crystal  symmetry  case  method  result
Na3IrO4  Cmmm  at a temperature of 300 K  r2SCAN  κ-weighted median phonon group velocity for transport along the most conductive direction 2.8 km/s; median τ of heat-carrying phonons along the κ_max direction 6.0 ps
AgCoF6  P-1  at a temperature of 300 K  r2SCAN+U+rVV10  median heat-carrier speed in the least thermally conductive direction 1.9 km/s; median lifetime of heat-carrying phonons along the direction of lowest thermal conductivity 6.3 ps